Relaxed structures from a DFT study of these cases:
- a 2-atom Cu cluster on bare IrO2(110)
- a single Cu adatom on bare IrO2(110)
- a 3-atom Cu cluster on bare IrO2(110)
- a 4-atom Cu cluster on bare IrO2(110)
- a 5-atom Cu cluster on bare IrO2(110)
- a 6-atom Cu cluster on bare IrO2(110)

They can include metastable forms and reference structures, such as a clean host or a free molecule. Learned potentials proposed many of the starting structures, and made any amorphous part.

A slab (Cu3Ir36O72), relaxed in RPBE with the first 36 atoms held:
111
Lattice="11.395 0 0 -4.3741 10.5221 0 0 0 27.2" pbc="T T F"
O 0 0 2
O 8.767 1.754 2
O 6.139 3.507 2
O 3.51 5.261 2
O 0.882 7.015 2
O -1.746 8.768 2
O 2.398 0.748 3.21
Ir 4.383 0.877 3.21
Ir 10.081 0.877 3.21
O 6.369 1.006 3.21
O -0.23 2.501 3.21
Ir 1.755 2.63 3.21
Ir 7.453 2.63 3.21
O 3.741 2.76 3.21
O 8.536 4.255 3.21
Ir -0.873 4.384 3.21
Ir 4.824 4.384 3.21
O 1.112 4.514 3.21
O 5.908 6.008 3.21
Ir 2.196 6.138 3.21
Ir 7.894 6.138 3.21
O -1.516 6.267 3.21
O 3.28 7.762 3.21
Ir -0.432 7.892 3.21
Ir 5.266 7.892 3.21
O 7.251 8.021 3.21
O 0.652 9.516 3.21
Ir -3.06 9.645 3.21
Ir 2.638 9.645 3.21
O 4.623 9.775 3.21
O 0 0 4.419
O 8.767 1.754 4.419
O 6.139 3.507 4.419
O 3.51 5.261 4.419
O 0.882 7.015 4.419
O -1.746 8.768 4.419
O 4.523 1.086 5.175
O 1.882 2.826 5.175
O -0.749 4.59 5.179
O 8.03 6.342 5.184
O 5.408 8.085 5.179
O 2.77 9.837 5.175
O 2.023 0.179 6.349
O -0.611 1.934 6.345
O 2.902 7.193 6.345
O 0.27 8.951 6.349
Ir 0.034 0.048 6.435
Ir 5.726 0.05 6.421
Ir 3.104 1.799 6.421
Ir 8.799 1.805 6.433
Ir 0.467 3.559 6.421
Ir 6.171 3.556 6.444
O 8.156 3.69 6.354
Ir -2.159 5.312 6.437
Ir 3.546 5.31 6.433
O 5.532 5.44 6.354
Ir 0.913 7.064 6.435
Ir 6.616 7.061 6.437
Ir -1.713 8.818 6.447
Ir 3.99 8.812 6.421
O 6.814 1.671 6.51
O 4.184 3.426 6.51
O 1.556 5.179 6.516
O -1.073 6.934 6.528
O 7.697 8.685 6.528
O 5.067 10.44 6.516
O 4.364 0.848 7.68
O 1.678 2.528 7.661
O -0.938 4.296 7.691
O 7.836 6.052 7.708
O 5.209 7.798 7.691
O 2.572 9.534 7.661
O 0.06 0.092 8.445
O 8.85 1.873 8.442
O 3.588 5.384 8.442
O 0.944 7.106 8.445
O 6.213 3.619 8.466
O -1.677 8.872 8.469
Ir 1.813 2.763 9.605
Ir 2.737 9.749 9.605
O 2.455 0.887 9.748
Ir 4.459 0.991 9.702
Ir 10.159 0.993 9.726
O 6.462 1.095 9.674
Ir 7.539 2.719 9.725
O 3.787 2.881 9.674
Ir -0.813 4.513 9.653
Ir 4.873 4.498 9.725
O 1.172 4.633 9.727
Ir 2.274 6.255 9.726
Ir 7.97 6.252 9.679
Ir -0.33 8.005 9.729
Ir 5.362 7.997 9.653
O 0.759 9.622 9.747
Ir -2.994 9.783 9.729
O 4.71 9.875 9.727
O -0.163 2.63 9.801
O -1.448 6.391 9.791
O 3.373 7.874 9.801
O 7.34 8.131 9.791
O 8.601 4.367 9.851
O 5.987 6.111 9.851
O 0.068 0.116 10.93
O 8.823 1.825 10.927
O 3.555 5.34 10.927
O 0.964 7.122 10.93
O 6.105 3.457 11.009
O -1.57 9.032 11.016
Cu 5.173 2.061 11.97
Cu -0.633 10.436 11.978
Cu 4.458 0.99 13.936

A slab (Cu3Ir36O72), relaxed in PBEsol with the first 36 atoms held:
111
Lattice="11.395 0 0 -4.3741 10.5221 0 0 0 27.2" pbc="T T F"
O 0 0 2
O 8.767 1.754 2
O 6.139 3.507 2
O 3.51 5.261 2
O 0.882 7.015 2
O -1.746 8.768 2
O 2.398 0.748 3.21
Ir 4.383 0.877 3.21
Ir 10.081 0.877 3.21
O 6.369 1.006 3.21
O -0.23 2.501 3.21
Ir 1.755 2.63 3.21
Ir 7.453 2.63 3.21
O 3.741 2.76 3.21
O 8.536 4.255 3.21
Ir -0.873 4.384 3.21
Ir 4.824 4.384 3.21
O 1.112 4.514 3.21
O 5.908 6.008 3.21
Ir 2.196 6.138 3.21
Ir 7.894 6.138 3.21
O -1.516 6.267 3.21
O 3.28 7.762 3.21
Ir -0.432 7.892 3.21
Ir 5.266 7.892 3.21
O 7.251 8.021 3.21
O 0.652 9.516 3.21
Ir -3.06 9.645 3.21
Ir 2.638 9.645 3.21
O 4.623 9.775 3.21
O 0 0 4.419
O 8.767 1.754 4.419
O 6.139 3.507 4.419
O 3.51 5.261 4.419
O 0.882 7.015 4.419
O -1.746 8.768 4.419
O 4.539 1.11 5.13
O 1.898 2.853 5.132
O -0.73 4.617 5.136
O 8.048 6.369 5.14
O 5.426 8.113 5.136
O 2.788 9.863 5.132
Ir 5.741 0.068 6.333
O 2.033 0.193 6.272
Ir 3.115 1.819 6.333
O -0.601 1.948 6.27
Ir 0.48 3.578 6.337
O 8.166 3.704 6.275
Ir -2.146 5.33 6.35
O 5.542 5.455 6.275
Ir 6.628 7.079 6.35
O 2.912 7.207 6.27
Ir 4.001 8.831 6.337
O 0.28 8.966 6.272
Ir 0.047 0.066 6.368
O 6.829 1.693 6.443
Ir 8.812 1.824 6.365
O 4.198 3.449 6.443
Ir 6.184 3.575 6.375
Ir 3.557 5.33 6.365
Ir 0.925 7.083 6.368
Ir -1.701 8.836 6.379
O 1.57 5.2 6.453
O -1.059 6.955 6.463
O 7.711 8.707 6.463
O 5.081 10.461 6.453
O 4.378 0.869 7.543
O 1.682 2.533 7.532
O 2.576 9.54 7.532
O -0.933 4.302 7.559
O 7.84 6.058 7.573
O 5.212 7.805 7.559
O 0.085 0.13 8.323
O 8.878 1.912 8.319
O 6.238 3.656 8.342
O 3.614 5.425 8.319
O 0.97 7.144 8.323
O -1.65 8.912 8.347
Ir 1.842 2.811 9.435
Ir 2.77 9.795 9.435
Ir 4.489 1.036 9.505
Ir 10.191 1.04 9.549
O 6.493 1.136 9.49
Ir 7.57 2.765 9.549
O 3.812 2.925 9.49
Ir 4.903 4.544 9.549
Ir -0.782 4.56 9.478
Ir 2.304 6.302 9.549
Ir 8.001 6.299 9.498
Ir 5.393 8.043 9.478
O 2.486 0.936 9.558
O -0.131 2.679 9.613
O 1.198 4.675 9.553
O -1.421 6.433 9.608
O 3.406 7.922 9.613
Ir -0.3 8.051 9.554
O 7.367 8.172 9.608
O 0.792 9.67 9.558
Ir -2.964 9.829 9.554
O 4.739 9.916 9.553
O 8.632 4.415 9.654
O 6.019 6.159 9.654
O 0.102 0.168 10.716
O 8.855 1.872 10.712
O 3.586 5.388 10.712
O 0.998 7.173 10.716
O 6.127 3.49 10.787
O -1.527 9.097 10.795
Cu 5.199 2.104 11.659
Cu -0.595 10.497 11.663
Cu 4.48 1.044 13.543

A slab (Cu4Ir36O72), relaxed in r2SCAN+rVV10 with the first 36 atoms held:
112
Lattice="11.395 0 0 -4.3741 10.5221 0 0 0 27.2" pbc="T T F"
O 0 0 2
O 8.767 1.754 2
O 6.139 3.507 2
O 3.51 5.261 2
O 0.882 7.015 2
O -1.746 8.768 2
O 2.398 0.748 3.21
Ir 4.383 0.877 3.21
Ir 10.081 0.877 3.21
O 6.369 1.006 3.21
O -0.23 2.501 3.21
Ir 1.755 2.63 3.21
Ir 7.453 2.63 3.21
O 3.741 2.76 3.21
O 8.536 4.255 3.21
Ir -0.873 4.384 3.21
Ir 4.824 4.384 3.21
O 1.112 4.514 3.21
O 5.908 6.008 3.21
Ir 2.196 6.138 3.21
Ir 7.894 6.138 3.21
O -1.516 6.267 3.21
O 3.28 7.762 3.21
Ir -0.432 7.892 3.21
Ir 5.266 7.892 3.21
O 7.251 8.021 3.21
O 0.652 9.516 3.21
Ir -3.06 9.645 3.21
Ir 2.638 9.645 3.21
O 4.623 9.775 3.21
O 0 0 4.419
O 8.767 1.754 4.419
O 6.139 3.507 4.419
O 3.51 5.261 4.419
O 0.882 7.015 4.419
O -1.746 8.768 4.419
O 4.268 0.724 5.11
O 1.624 2.483 5.122
O -1.02 4.186 5.132
O 7.767 5.927 5.132
O 5.179 7.713 5.122
O 2.541 9.48 5.11
O 6.743 1.567 6.286
Ir 3.025 1.704 6.318
O 4.117 3.321 6.287
O 1.484 5.08 6.292
O -1.14 6.83 6.295
O 7.632 8.582 6.291
Ir 3.922 8.708 6.318
O 4.997 10.338 6.287
Ir 1.286 10.466 6.312
O 1.943 0.078 6.414
Ir 8.73 1.699 6.376
O -0.682 1.83 6.445
Ir 0.392 3.461 6.35
Ir 6.102 3.452 6.376
Ir 3.473 5.203 6.365
Ir 9.171 5.206 6.364
O 5.462 5.334 6.445
Ir 0.845 6.958 6.368
Ir 6.556 6.952 6.35
O 2.836 7.085 6.415
Ir -1.784 8.712 6.368
O 0.201 8.84 6.393
Ir 6.982 10.466 6.365
O 8.087 3.582 6.459
O 4.361 0.866 7.498
O 1.813 2.728 7.549
O 5.333 7.983 7.549
O 2.637 9.62 7.498
O -0.816 4.476 7.596
O 7.957 6.226 7.596
O 8.705 1.645 8.338
O 6.062 3.408 8.338
O 3.429 5.137 8.325
O 0.794 6.865 8.332
O -1.85 8.629 8.332
O 6.937 10.399 8.325
O 0.568 9.39 9.309
O 6.277 0.869 9.357
O 2.285 0.64 9.508
Ir 4.282 0.754 9.462
Ir 1.634 2.511 9.453
Ir 7.355 2.485 9.542
Ir -0.978 4.258 9.517
Ir 7.818 5.993 9.517
O 3.224 7.617 9.508
Ir 5.201 7.734 9.453
Ir -0.51 7.775 9.535
Ir 2.563 9.504 9.462
Ir 9.994 0.715 9.568
O -0.341 2.374 9.583
O 3.621 2.635 9.568
Ir 4.708 4.242 9.568
O 1.016 4.397 9.634
O 5.834 5.857 9.583
Ir 2.133 6.011 9.564
O 7.18 7.887 9.633
Ir -3.153 9.538 9.564
O 4.553 9.616 9.568
O 8.442 4.113 9.653
O -1.595 6.149 9.689
O 3.434 5.147 10.739
O 6.945 10.408 10.739
O 8.562 1.47 10.806
O 5.955 3.209 10.806
O 0.893 7.053 10.798
O -1.715 8.793 10.798
Cu 7.348 0.172 11.601
Cu 5.223 1.59 11.601
Cu 1.62 8.664 11.593
Cu -0.507 10.083 11.593

A slab (Cu4Ir36O72), relaxed in r2SCAN+rVV10 with the first 36 atoms held:
112
Lattice="11.395 0 0 -4.3741 10.5221 0 0 0 27.2" pbc="T T F"
O 0 0 2
O 8.767 1.754 2
O 6.139 3.507 2
O 3.51 5.261 2
O 0.882 7.015 2
O -1.746 8.768 2
O 2.398 0.748 3.21
Ir 4.383 0.877 3.21
Ir 10.081 0.877 3.21
O 6.369 1.006 3.21
O -0.23 2.501 3.21
Ir 1.755 2.63 3.21
Ir 7.453 2.63 3.21
O 3.741 2.76 3.21
O 8.536 4.255 3.21
Ir -0.873 4.384 3.21
Ir 4.824 4.384 3.21
O 1.112 4.514 3.21
O 5.908 6.008 3.21
Ir 2.196 6.138 3.21
Ir 7.894 6.138 3.21
O -1.516 6.267 3.21
O 3.28 7.762 3.21
Ir -0.432 7.892 3.21
Ir 5.266 7.892 3.21
O 7.251 8.021 3.21
O 0.652 9.516 3.21
Ir -3.06 9.645 3.21
Ir 2.638 9.645 3.21
O 4.623 9.775 3.21
O 0 0 4.419
O 8.767 1.754 4.419
O 6.139 3.507 4.419
O 3.51 5.261 4.419
O 0.882 7.015 4.419
O -1.746 8.768 4.419
O 4.497 1.07 5.124
O 1.893 2.847 5.128
O -0.727 4.594 5.128
O 8.028 6.317 5.124
O 5.394 8.078 5.119
O 2.76 9.836 5.119
Ir 5.733 0.055 6.332
O 2.02 0.186 6.279
Ir 3.1 1.811 6.344
O -0.606 1.939 6.282
O 8.163 3.69 6.28
Ir -2.146 5.312 6.344
O 5.532 5.447 6.278
Ir 6.617 7.068 6.332
O 2.905 7.2 6.287
Ir 3.987 8.822 6.331
O 0.277 8.953 6.278
Ir 0.039 0.058 6.366
O 6.816 1.681 6.434
Ir 8.806 1.812 6.366
O 4.19 3.434 6.445
Ir 0.477 3.562 6.351
Ir 6.178 3.566 6.366
Ir 3.549 5.317 6.371
O -1.066 6.941 6.445
Ir 0.92 7.072 6.371
O 7.703 8.693 6.434
Ir -1.706 8.827 6.366
O 5.073 10.449 6.415
O 1.562 5.187 6.452
O 5.237 7.835 7.536
O 2.596 9.597 7.536
O 4.31 0.77 7.555
O 1.686 2.527 7.573
O -0.942 4.28 7.573
O 7.824 6.029 7.555
O 0.114 0.147 8.325
O 8.859 1.915 8.325
O 6.227 3.662 8.32
O 3.596 5.386 8.325
O 0.964 7.142 8.325
O -1.637 8.909 8.32
O 4.712 9.909 9.322
Ir 4.459 1.021 9.459
Ir 10.164 1.002 9.517
O 6.432 1.155 9.501
Ir 1.835 2.761 9.485
Ir 7.508 2.773 9.547
O 3.818 2.9 9.521
Ir -0.783 4.507 9.485
O 1.188 4.627 9.549
Ir 2.261 6.236 9.543
Ir 7.998 6.263 9.459
O -1.416 6.392 9.521
Ir 5.381 8.021 9.497
O 7.365 8.137 9.501
Ir -2.95 9.751 9.547
Ir 2.713 9.802 9.497
O 2.481 0.878 9.645
O 8.625 4.382 9.645
Ir 4.914 4.531 9.562
O 6.013 6.145 9.648
O 3.363 7.886 9.637
Ir -0.331 8.03 9.562
O 0.738 9.665 9.648
O -0.148 2.624 9.68
O 6.189 3.6 10.726
O 3.597 5.417 10.742
O 0.992 7.153 10.742
O -1.68 8.85 10.726
O 8.759 1.758 10.776
O -4.367 10.517 10.776
Cu 3.623 8.268 11.508
Cu 8.137 0.224 11.658
Cu 5.852 9.353 11.658
Cu 4.293 9.28 13.436

A slab (Cu4Ir36O72), relaxed in r2SCAN+rVV10 with the first 36 atoms held:
112
Lattice="11.395 0 0 -4.3741 10.5221 0 0 0 27.2" pbc="T T F"
O 0 0 2
O 8.767 1.754 2
O 6.139 3.507 2
O 3.51 5.261 2
O 0.882 7.015 2
O -1.746 8.768 2
O 2.398 0.748 3.21
Ir 4.383 0.877 3.21
Ir 10.081 0.877 3.21
O 6.369 1.006 3.21
O -0.23 2.501 3.21
Ir 1.755 2.63 3.21
Ir 7.453 2.63 3.21
O 3.741 2.76 3.21
O 8.536 4.255 3.21
Ir -0.873 4.384 3.21
Ir 4.824 4.384 3.21
O 1.112 4.514 3.21
O 5.908 6.008 3.21
Ir 2.196 6.138 3.21
Ir 7.894 6.138 3.21
O -1.516 6.267 3.21
O 3.28 7.762 3.21
Ir -0.432 7.892 3.21
Ir 5.266 7.892 3.21
O 7.251 8.021 3.21
O 0.652 9.516 3.21
Ir -3.06 9.645 3.21
Ir 2.638 9.645 3.21
O 4.623 9.775 3.21
O 0 0 4.419
O 8.767 1.754 4.419
O 6.139 3.507 4.419
O 3.51 5.261 4.419
O 0.882 7.015 4.419
O -1.746 8.768 4.419
O 4.28 0.698 5.122
O 1.639 2.451 5.118
O -0.995 4.208 5.118
O 7.769 5.974 5.122
O 5.125 7.691 5.127
O 2.507 9.439 5.127
O 6.747 1.569 6.286
Ir 3.034 1.694 6.329
O 4.114 3.322 6.289
Ir 0.403 3.45 6.333
O 1.486 5.074 6.288
Ir 9.167 5.206 6.329
O -1.14 6.828 6.289
Ir 6.537 6.963 6.344
O 7.625 8.586 6.286
O 4.998 10.337 6.288
Ir 1.292 10.462 6.344
O 1.952 0.071 6.424
Ir 8.728 1.698 6.369
O -0.681 1.825 6.426
Ir 6.1 3.452 6.367
O 8.083 3.583 6.424
Ir 3.473 5.206 6.372
O 5.458 5.336 6.44
Ir 0.845 6.959 6.372
O 2.831 7.089 6.449
Ir -1.783 8.712 6.367
Ir 3.914 8.713 6.351
O 0.204 8.842 6.44
Ir 6.984 10.465 6.369
O 1.762 2.62 7.533
O -0.886 4.386 7.533
O 4.447 0.965 7.554
O 7.951 6.23 7.553
O 5.323 7.98 7.574
O 2.697 9.732 7.574
O 8.678 1.623 8.325
O 6.075 3.39 8.324
O 3.452 5.149 8.332
O 0.802 6.918 8.332
O -1.83 8.665 8.324
O 6.934 10.39 8.325
O 1.019 4.373 9.371
Ir 4.298 0.713 9.46
Ir 9.961 0.697 9.545
Ir 1.687 2.481 9.497
Ir -0.984 4.264 9.497
Ir 2.096 5.987 9.525
Ir 7.775 5.996 9.46
Ir 5.154 7.738 9.488
Ir 2.538 9.483 9.488
O 2.321 0.604 9.592
O 6.283 0.856 9.586
O -0.329 2.353 9.585
Ir 7.367 2.487 9.565
O 3.669 2.596 9.567
O 8.434 4.129 9.592
Ir 4.747 4.208 9.554
O 5.802 5.864 9.584
O -1.64 6.138 9.567
O 3.179 7.61 9.633
Ir -0.564 7.752 9.554
O 7.146 7.884 9.586
O 0.559 9.362 9.584
Ir -3.159 9.511 9.565
O 4.516 9.614 9.612
O 8.712 1.641 10.743
O 6.044 3.349 10.731
O -1.856 8.62 10.731
O 6.938 10.429 10.743
O 3.333 4.983 10.786
O 0.694 6.744 10.786
Cu -0.09 2.71 11.477
Cu 2.147 3.803 11.661
Cu 0.06 5.196 11.661
Cu 0.578 3.713 13.417

A slab (Cu4Ir36O72), relaxed in RPBE with the first 36 atoms held:
112
Lattice="11.395 0 0 -4.3741 10.5221 0 0 0 27.2" pbc="T T F"
O 0 0 2
O 8.767 1.754 2
O 6.139 3.507 2
O 3.51 5.261 2
O 0.882 7.015 2
O -1.746 8.768 2
O 2.398 0.748 3.21
Ir 4.383 0.877 3.21
Ir 10.081 0.877 3.21
O 6.369 1.006 3.21
O -0.23 2.501 3.21
Ir 1.755 2.63 3.21
Ir 7.453 2.63 3.21
O 3.741 2.76 3.21
O 8.536 4.255 3.21
Ir -0.873 4.384 3.21
Ir 4.824 4.384 3.21
O 1.112 4.514 3.21
O 5.908 6.008 3.21
Ir 2.196 6.138 3.21
Ir 7.894 6.138 3.21
O -1.516 6.267 3.21
O 3.28 7.762 3.21
Ir -0.432 7.892 3.21
Ir 5.266 7.892 3.21
O 7.251 8.021 3.21
O 0.652 9.516 3.21
Ir -3.06 9.645 3.21
Ir 2.638 9.645 3.21
O 4.623 9.775 3.21
O 0 0 4.419
O 8.767 1.754 4.419
O 6.139 3.507 4.419
O 3.51 5.261 4.419
O 0.882 7.015 4.419
O -1.746 8.768 4.419
O 4.256 0.701 5.168
O 1.621 2.47 5.176
O -1.013 4.195 5.189
O 7.773 5.936 5.189
O 5.169 7.705 5.176
O 2.524 9.46 5.168
O 6.748 1.574 6.358
Ir 3.033 1.713 6.407
Ir 8.736 1.71 6.445
O 4.122 3.328 6.357
Ir 0.399 3.471 6.437
Ir 6.109 3.462 6.445
O 1.49 5.087 6.364
Ir 3.481 5.214 6.434
O -1.135 6.838 6.37
Ir 0.852 6.969 6.438
Ir 6.562 6.962 6.437
O 7.636 8.589 6.364
Ir -1.776 8.723 6.438
Ir 3.928 8.72 6.407
O 5.001 10.345 6.357
Ir 1.294 10.478 6.407
Ir 6.989 10.476 6.434
O 1.951 0.089 6.491
O -0.674 1.842 6.519
O 8.095 3.593 6.532
Ir 9.178 5.216 6.453
O 5.47 5.346 6.519
O 2.843 7.097 6.491
O 0.21 8.853 6.475
O 4.37 0.883 7.639
O 2.648 9.636 7.639
O 1.811 2.729 7.673
O -0.82 4.47 7.723
O 7.953 6.22 7.723
O 5.335 7.981 7.673
O 8.724 1.678 8.463
O 6.085 3.439 8.463
O 3.45 5.168 8.452
O 0.811 6.893 8.459
O -1.831 8.656 8.459
O 6.958 10.431 8.452
O 0.59 9.423 9.526
O 6.3 0.903 9.567
Ir 1.657 2.546 9.632
Ir 5.226 7.768 9.632
O 2.307 0.676 9.711
Ir 4.304 0.788 9.662
Ir 10.019 0.753 9.745
Ir 7.379 2.521 9.718
Ir -0.955 4.293 9.707
Ir 4.734 4.279 9.745
Ir 2.153 6.042 9.741
Ir 7.841 6.027 9.707
O 3.249 7.651 9.711
Ir -0.489 7.805 9.714
Ir 2.586 9.538 9.662
Ir -3.132 9.568 9.741
O -0.316 2.41 9.8
O 3.641 2.67 9.763
O 1.036 4.427 9.845
O 5.857 5.894 9.8
O 7.201 7.917 9.845
O 4.578 9.648 9.763
O 8.464 4.147 9.858
O -1.573 6.181 9.892
O 8.604 1.527 11.017
O 5.992 3.27 11.017
O 3.454 5.178 10.95
O 0.902 7.061 11.01
O -1.711 8.804 11.01
O 6.966 10.438 10.95
Cu 7.403 0.195 11.901
Cu 5.223 1.649 11.901
Cu 1.668 8.676 11.892
Cu -0.514 10.132 11.892

A slab (Cu4Ir36O72), relaxed in PBEsol with the first 36 atoms held:
112
Lattice="11.395 0 0 -4.3741 10.5221 0 0 0 27.2" pbc="T T F"
O 0 0 2
O 8.767 1.754 2
O 6.139 3.507 2
O 3.51 5.261 2
O 0.882 7.015 2
O -1.746 8.768 2
O 2.398 0.748 3.21
Ir 4.383 0.877 3.21
Ir 10.081 0.877 3.21
O 6.369 1.006 3.21
O -0.23 2.501 3.21
Ir 1.755 2.63 3.21
Ir 7.453 2.63 3.21
O 3.741 2.76 3.21
O 8.536 4.255 3.21
Ir -0.873 4.384 3.21
Ir 4.824 4.384 3.21
O 1.112 4.514 3.21
O 5.908 6.008 3.21
Ir 2.196 6.138 3.21
Ir 7.894 6.138 3.21
O -1.516 6.267 3.21
O 3.28 7.762 3.21
Ir -0.432 7.892 3.21
Ir 5.266 7.892 3.21
O 7.251 8.021 3.21
O 0.652 9.516 3.21
Ir -3.06 9.645 3.21
Ir 2.638 9.645 3.21
O 4.623 9.775 3.21
O 0 0 4.419
O 8.767 1.754 4.419
O 6.139 3.507 4.419
O 3.51 5.261 4.419
O 0.882 7.015 4.419
O -1.746 8.768 4.419
O 4.247 0.691 5.121
O 1.607 2.455 5.131
O -1.027 4.175 5.145
O 7.76 5.916 5.145
O 5.16 7.686 5.131
O 2.518 9.448 5.121
O 6.742 1.565 6.284
Ir 3.021 1.702 6.319
O 4.116 3.32 6.285
O 1.483 5.078 6.292
O -1.141 6.828 6.297
O 7.63 8.58 6.292
Ir 3.923 8.703 6.319
O 4.996 10.336 6.285
Ir 1.285 10.464 6.315
O 1.939 0.073 6.422
Ir 8.728 1.697 6.378
Ir 6.101 3.449 6.378
Ir 0.39 3.458 6.352
Ir 3.472 5.201 6.369
Ir 9.169 5.203 6.367
Ir 6.554 6.948 6.352
Ir 0.843 6.955 6.37
O 2.834 7.08 6.422
Ir -1.786 8.71 6.37
O 0.198 8.835 6.4
Ir 6.98 10.464 6.369
O -0.685 1.826 6.451
O 8.084 3.577 6.463
O 5.46 5.329 6.451
O 4.36 0.873 7.5
O 1.809 2.728 7.543
O 5.335 7.978 7.543
O 2.643 9.622 7.5
O -0.822 4.467 7.591
O 7.951 6.217 7.591
O 8.709 1.651 8.344
O 6.067 3.414 8.344
O 3.434 5.141 8.333
O 0.796 6.866 8.338
O -1.85 8.631 8.338
O 6.939 10.405 8.333
O 6.278 0.869 9.35
O 0.572 9.396 9.308
O 2.284 0.653 9.526
Ir 4.281 0.758 9.461
Ir 1.632 2.518 9.463
Ir 7.358 2.488 9.545
Ir -0.977 4.262 9.529
Ir 7.821 5.995 9.529
O 3.236 7.621 9.526
Ir 5.209 7.734 9.463
Ir -0.508 7.777 9.539
Ir 2.567 9.505 9.461
Ir 9.995 0.719 9.574
O -0.337 2.384 9.622
O 3.615 2.635 9.581
Ir 4.712 4.244 9.574
O 5.842 5.865 9.622
Ir 2.135 6.013 9.569
Ir -3.151 9.541 9.569
O 4.556 9.611 9.581
O 8.446 4.119 9.674
O 1.013 4.396 9.66
O -1.594 6.15 9.704
O 7.181 7.884 9.66
O 3.433 5.146 10.739
O 6.944 10.406 10.739
O 8.558 1.463 10.801
O 5.95 3.203 10.801
O 0.899 7.059 10.793
O -1.711 8.801 10.793
Cu 7.341 0.173 11.601
Cu 5.226 1.583 11.601
Cu 1.619 8.673 11.592
Cu -0.497 10.085 11.592

A slab (Cu4Ir36O72), relaxed in RPBE with the first 36 atoms held:
112
Lattice="11.395 0 0 -4.3741 10.5221 0 0 0 27.2" pbc="T T F"
O 0 0 2
O 8.767 1.754 2
O 6.139 3.507 2
O 3.51 5.261 2
O 0.882 7.015 2
O -1.746 8.768 2
O 2.398 0.748 3.21
Ir 4.383 0.877 3.21
Ir 10.081 0.877 3.21
O 6.369 1.006 3.21
O -0.23 2.501 3.21
Ir 1.755 2.63 3.21
Ir 7.453 2.63 3.21
O 3.741 2.76 3.21
O 8.536 4.255 3.21
Ir -0.873 4.384 3.21
Ir 4.824 4.384 3.21
O 1.112 4.514 3.21
O 5.908 6.008 3.21
Ir 2.196 6.138 3.21
Ir 7.894 6.138 3.21
O -1.516 6.267 3.21
O 3.28 7.762 3.21
Ir -0.432 7.892 3.21
Ir 5.266 7.892 3.21
O 7.251 8.021 3.21
O 0.652 9.516 3.21
Ir -3.06 9.645 3.21
Ir 2.638 9.645 3.21
O 4.623 9.775 3.21
O 0 0 4.419
O 8.767 1.754 4.419
O 6.139 3.507 4.419
O 3.51 5.261 4.419
O 0.882 7.015 4.419
O -1.746 8.768 4.419
O 4.504 1.073 5.178
O 1.891 2.842 5.183
O -0.73 4.59 5.183
O 8.029 6.324 5.178
O 5.402 8.093 5.178
O 2.771 9.849 5.178
O 2.02 0.185 6.346
O -0.607 1.937 6.349
O 8.162 3.69 6.347
O 5.531 5.446 6.346
O 0.278 8.952 6.346
Ir 5.733 0.049 6.422
Ir 0.035 0.054 6.434
Ir 3.099 1.808 6.43
Ir 8.803 1.807 6.434
Ir 0.475 3.558 6.436
Ir 6.176 3.562 6.434
Ir -2.149 5.309 6.43
Ir 3.546 5.314 6.441
Ir 0.917 7.068 6.441
Ir 6.612 7.066 6.422
O 2.904 7.198 6.355
Ir -1.71 8.823 6.434
Ir 3.983 8.816 6.426
O 6.814 1.676 6.51
O 4.187 3.429 6.522
O 1.558 5.182 6.529
O -1.069 6.937 6.522
O 7.698 8.689 6.51
O 5.069 10.443 6.499
O 4.315 0.78 7.68
O 1.69 2.534 7.697
O -0.938 4.287 7.697
O 7.83 6.038 7.68
O 5.236 7.833 7.674
O 2.594 9.596 7.674
O 0.103 0.135 8.449
O 8.852 1.9 8.449
O 6.219 3.647 8.445
O -1.648 8.897 8.445
O 3.587 5.375 8.451
O 0.958 7.13 8.451
O 4.699 9.889 9.545
Ir 4.447 0.998 9.635
Ir 7.981 6.244 9.635
Ir 10.152 0.983 9.693
O 6.419 1.136 9.696
Ir 1.821 2.739 9.662
Ir 7.497 2.754 9.722
O 3.804 2.876 9.717
Ir -0.798 4.487 9.662
Ir 4.899 4.508 9.738
O 1.174 4.606 9.739
Ir 2.25 6.218 9.722
O -1.433 6.371 9.716
Ir -0.346 8.008 9.738
Ir 5.365 8.008 9.702
O 7.351 8.117 9.696
Ir -2.963 9.733 9.722
Ir 2.707 9.782 9.702
O 2.472 0.86 9.856
O -0.161 2.605 9.883
O 8.612 4.366 9.856
O 6 6.129 9.861
O 3.353 7.871 9.891
O 0.728 9.647 9.861
O 6.176 3.579 10.935
O -1.694 8.831 10.934
O 8.753 1.752 10.987
O 3.573 5.374 10.951
O 0.962 7.116 10.951
O 7.024 10.509 10.987
Cu 3.617 8.263 11.83
Cu 8.102 0.236 11.98
Cu 5.875 9.326 11.981
Cu 4.298 9.286 13.833
